First-principles data

We ran AM05 on Pb_{Sn} (3-fold site) in SnSTe (R3m, no. 160) (substituted fraction x = 1/8) and found that its DOS near EF (about ±0.4 eV) is 0.328 states/eV per atom.
We ran r2SCAN+SOC on Er substituting for Sn in Ti2Sn (P63/mmc) (25% Er) (remark: doubtful: the cells may be in different spin or electronic states, so their differences needn't come from the stated change) and found that its DOS near EF (about ±0.4 eV) is 0.890 states/eV per atom.
We ran DFT (LDA) on Pb substituting for Al in Co2Al2Si (P-3m1) (1 in 12) and found that its DOS near EF (about ±0.4 eV) is 0.570 states/eV per atom.
When Zn substituting for Pt in L12 Fe3Pt (Pm-3m) (1 in 8) is calculated with HSE12s, the DOS near EF (about ±0.4 eV) is 0.351 states/eV per atom, the spin polarization around the Fermi energy is -35.72 %, the total magnetic moment per cell is 78.53 μ_B and the highest spin magnetic moment among all atomic sites is 3.384 μ_B.
We ran PBEsol+SOC on Ir4In3Sn3 (P2/m) and found that its DOS near EF (about ±0.4 eV) is 0.406 states/eV per atom.
We ran BEEF-vdW on SnGa2La5 (I4/mcm, no. 140) and found that its DOS near EF (about ±0.4 eV) is 1.208 states/eV per atom.
When V_{Sn}^{×} (site 1 of 2) in GeSi3C3Sn (P3m1, no. 156) (simulation box of 48 atoms) is calculated with DFT (r2SCAN), the DOS near EF (about ±0.4 eV) is 0.138 states/eV per atom.
We ran HSEsol on Ga2In2STe3 (R3m, no. 160) and found that its DOS near EF (about ±0.4 eV) is 0.314 states/eV per atom.
When Al3Zr2 (Fdd2, no. 43) is calculated with DFT (r2SCAN), the DOS near EF (about ±0.4 eV) is 0.528 states/eV per atom.
We ran AM05 on Pt_{Au} (site 2 of 3) in Au6Si (P4/mmm, no. 123) (substituted fraction x = 1/24) and found that its DOS near EF (about ±0.4 eV) is 0.351 states/eV per atom.
When SnGaNi (F-43m, no. 216) is calculated with DFT (LDA), the DOS near EF (about ±0.4 eV) is 0.369 states/eV per atom.
We ran DFT-PBEsol on Sb_{Ag} in AgRhTe4 (P2/m, no. 10) (substituted fraction x = 1/4) and found that its DOS near EF (about ±0.4 eV) is 0.435 states/eV per atom.
When Mg_{In} in InAuHf (P-6m2, no. 187) (substituted fraction x = 1/12) is calculated with DFT-PBEsol, the DOS near EF (about ±0.4 eV) is 0.512 states/eV per atom.
We ran DFT (r2SCAN) on Ga_{Zn} in ZnRhIrTa (I-4m2, no. 119) (x_Ga = 20%) and found that its DOS near EF (about ±0.4 eV) is 0.288 states/eV per atom.
We ran DFT (r2SCAN) on Zn substituting for Al (next to 3 Ga, 2 Ge and 5 W) in W3GaAl3Ge2 (C2) (1 in 9) and found that its DOS near EF (about ±0.4 eV) is 0.289 states/eV per atom.
When Sc3Se (P1, no. 1) is calculated with DFT (r2SCAN), the DOS near EF (about ±0.4 eV) is 1.092 states/eV per atom.
We ran r2SCAN-L on a neutral B vacancy in Y2Pd6B (Fm-3m) (36-atom cell) and found that its DOS near EF (about ±0.4 eV) is 0.280 states/eV per atom.
When Br substituting for C in tetragonal YC2 (I4/mmm) (1 in 16) is calculated with hybrid DFT (HSE06), the DOS near EF (about ±0.4 eV) is 0.205 states/eV per atom.
When Co_{Fe} (next to 12 Ni) in Ni8Fe3Mn (C2, no. 5) (substituted fraction x = 1/12) is calculated with DFT (r2SCAN), the DOS near EF (about ±0.4 eV) is 0.659 states/eV per atom, the spin polarization around the Fermi energy is -57.01 %, the total magnetic moment per cell is 71.85 μ_B and the highest spin magnetic moment among all atomic sites is 3.630 μ_B.
We ran r2SCAN+rVV10 on O_{i}^{×} in NiCo7B8 (Pm, no. 6) (simulation box of 32 atoms) (remark: doubtful: the average over energy may be far from the value at the Fermi level itself, and can even change the other way) and found that its DOS near EF (about ±0.4 eV) is 0.356 states/eV per atom.
We ran hybrid DFT (HSE06) on Y_{Hf} in Zn3Hf3N (Fd-3m, no. 227) (substituted fraction x = 1/12) (remark: doubtful: the average over energy may be far from the value at the Fermi level itself, and can even change the other way) and found that its DOS near EF (about ±0.4 eV) is 0.478 states/eV per atom.
We ran hybrid DFT (HSE06) on Ni substituting for Au in Nb2Ru2Au (P4/mbm) (1 in 6) and found that its DOS near EF (about ±0.4 eV) is 0.434 states/eV per atom.
When Pd substituting for Au (next to 3 Au) in Ba2Au3Ge (Pmm2) (8.33% Pd) is calculated with DFT (r2SCAN), the DOS near EF (about ±0.4 eV) is 0.507 states/eV per atom.
We ran DFT-PBEsol on a neutral Pt vacancy (site 2 of 6) in W3Pt11 (Pm) (28-atom cell) and found that its DOS near EF (about ±0.4 eV) is 0.701 states/eV per atom.
When Ag_{Au}^{×} in ZnAgAu2 (P4/mmm, no. 123) (simulation box of 32 atoms) is calculated with DFT (r2SCAN), the DOS near EF (about ±0.4 eV) is 0.250 states/eV per atom.
We ran r2SCAN+rVV10 on V_{Te}^{×} (site 2 of 2) in Pt4SSe5Te2 (Pm, no. 6) (simulation box of 24 atoms) and found that its DOS near EF (about ±0.4 eV) is 0.310 states/eV per atom.
We ran HISS on Sr2Pt4NiGe3 (P-4m2) and found that its DOS near EF (about ±0.4 eV) is 0.446 states/eV per atom.
We ran MS-PBEl on V_{Pd}^{×} (site 2 of 3) in Al6AuPd5 (P2/m, no. 10) (simulation box of 24 atoms) and found that its DOS near EF (about ±0.4 eV) is 0.279 states/eV per atom.
When Sb_{Y} in YB6 (Pm-3m, no. 221) (substituted fraction x = 1/8) is calculated with optB86b-vdW, the DOS near EF (about ±0.4 eV) is 0.197 states/eV per atom.
When ordered Ba0.0625Sr0.9375 (P4/mmm, no. 123) is calculated with hybrid DFT (HSE06), the DOS near EF (about ±0.4 eV) is 1.036 states/eV per atom.
When F_{N} in anti-NiAs-type NbN (substituted fraction x = 1/18) is calculated with r2SCAN+D3(BJ)+SOC, the DOS near EF (about ±0.4 eV) is 0.204 states/eV per atom.
We ran DFT (r2SCAN) on Ga_{Mn}^{×} (next to 4 Mn and 4 Rh) in GaRhMn2 (F-43m, no. 216) (simulation box of 32 atoms) (remark: not the ground state) and found that its DOS near EF (about ±0.4 eV) is 0.446 states/eV per atom, its spin polarization around the Fermi energy is -13.58 %, its total magnetic moment per cell is 59.91 μ_B and its highest spin magnetic moment among all atomic sites is 3.839 μ_B.